Calculated properties

r2SCAN+rVV10 gives cubic TaN(100) deposited on orthorhombic CrB$_{4}$(100) a work of separation per unit area of 4.72 J m⁻², a shortest interatomic distance across the interface of 2.23 Å and a contact potential difference Φ(TaN) − Φ(CrB$_{4}$) of -1.46 eV.
r2SCAN+rVV10 with HSE06 band edges predicts that an InSe/HfS$_{3}$ heterobilayer has a CBO (InSe − HfS$_{3}$) of 0.529 eV.
r²SCAN predicts that Sc$_{2}$FeC$_{2}$ (space group C2/m) has a site magnetic moment (max.) of 2.01 μB, a saturation magnetisation μ_0M_s of 0.00 T, a magnitude of the spin polarization at the Fermi level of 0.00 % and an energy of the lowest non-ferromagnetic order relative to the ferromagnetic state of -165 meV per magnetic atom.
r2SCAN+rVV10 with HSE06 band edges predicts that Fd-3m Ti2C(111) on C2/c CaAl4O7(100) (remark: this method failed a lab check: a barrier's change between two metals on one substrate) has an n-type SBH of 1.12 eV and a p-type SBH of 4.76 eV.